First-principles data

1. SC16 GaAs: r2SCAN meta-GGA calculated band-gap energy 0.00 eV [experimental value: GaAs (ZnS type, F-43m): band gap 1.35 eV (298 K)]
2. Y2Rh9B6 in P6/mmm: r2SCAN meta-GGA density ρ 8.48 g cm⁻³, E_compound − E_competing phases -32 meV atom⁻¹, cohesive energy per atom 6.25 eV per atom, N(EF) 0.18 per eV per atom
3. GaSn2Bi in R3m: r2SCAN meta-GGA V/N 33.9 A^3/atom
4. MnTi3Se6 in R-3: r²SCAN+rVV10 E_form -1.28 eV per atom
5. Sc2TeSe in R-3m: r2SCAN meta-GGA incompressibility 76 GPa
6. Mg8ZnN6 in C2/m: HSE06 hybrid DFT calculated band-gap energy 2.28 eV
7. eitelite Na2Mg(CO3)2: r2SCAN meta-GGA net spin moment 0.00 Bohr magnetons per atom
8. Sr3Au4Ge4 in Immm: r2SCAN meta-GGA shear modulus G 28 GPa, Young's modulus (Y) 74 GPa
9. PbTi2SnO6 in Amm2, neutral O vacancy: r²SCAN+U total magnetic moment difference (cell with one vacancy minus perfect cell) 2 μ_B
10. Li2SnSe3 in Cc, V_Sn^{×}, Sn-rich: r²SCAN+rVV10 defect formation enthalpy ΔHf 3.14 eV
11. NaSi2N3 in Cmc21: r²SCAN+rVV10 net spin moment 0.00 Bohr magnetons per atom
12. Ge in P43212: HSE06 hybrid DFT calculated band-gap energy 0.95 eV
13. TiMoN2 in P6_3/mmc: r2SCAN meta-GGA density ρ 7.33 g cm⁻³, E_compound − E_competing phases 201 meV atom⁻¹, cohesive energy per atom 6.01 eV per atom, N(EF) 0.69 per eV per atom
14. TaAl3 in Pm-3m: r2SCAN meta-GGA E_form -0.19 eV per atom [experimental value: TaAl3 (I4/mmm): formation enthalpy -26.1 kcal/mol, or -0.283 eV/atom (298 K)]
15. CaCd3 in Pnma: r2SCAN meta-GGA density ρ 6.35 g cm⁻³, cohesive energy per atom 1.63 eV per atom, N(EF) 0.453 per eV per atom
16. Tl2HgTe2 in Pbam: r²SCAN+rVV10 V/N 34.2 A^3/atom
17. InNb3O9 in Cc: r²SCAN+rVV10 V/N 12.2 A^3/atom
18. chalcopyrite CuBSe2, vanadium atom occupying a boron lattice site: the study of a defect (r²SCAN, against HSE06's band edges) mid-gap defect formation energy in the most favourable chemical-potential limit 1.72 eV
19. La2PtO4 in Cmce: r2SCAN meta-GGA calculated band-gap energy 0.86 eV
20. Gd5Ru2O12(11-2) surface in C2/m: r2SCAN meta-GGA specific surface energy 1.03 J/m^2
21. NaLiS in P4/nmm: r²SCAN+rVV10 net spin moment 0.00 Bohr magnetons per atom
22. Cd2Ti3O8(111) surface in C2/m: r2SCAN meta-GGA specific surface energy 0.97 J/m^2
23. LuYO2(O2) in Cm: HSE06 hybrid DFT calculated band-gap energy 5.76 eV
24. PbInO2 in R-3m: r2SCAN meta-GGA V/N 16.6 A^3/atom
25. MgSnF4 in C2: r²SCAN+rVV10 E_form -3.11 eV per atom
26. BaGaF5 in P212121, start: r²SCAN: G0W0 from r²SCAN minimum direct gap from r²SCAN-based G₀W₀ 10.81 eV, Eg,dir − Eg (G0W0 on r2SCAN) 0.00 eV
27. La3Pd4Al4 in Immm, V_Pd^{×}: r2SCAN meta-GGA total magnetic moment difference (cell with one vacancy minus perfect cell) 0.00 μ_B
28. GdNi2Sn in Pmma: r2SCAN meta-GGA V/N 18.1 A^3/atom
29. CdInAlO4 in Imma: r2SCAN meta-GGA density ρ 6.25 g cm⁻³, E_compound − E_competing phases 48 meV atom⁻¹, cohesive energy per atom 4.79 eV per atom
30. La17TiSn6O36 in P1, (001) surface: r2SCAN meta-GGA specific surface energy 0.57 J/m^2
31. NaErP2S6 in P-1: r2SCAN meta-GGA self-trapped hole level depth 0.49 eV, self-trapping energy for holes 0.17 eV
32. Zn2WO4(010) surface in C2/c: r²SCAN+U electron affinity χ from a semilocal functional 4.27 eV, ionization potential (semilocal DFT) 5.74 eV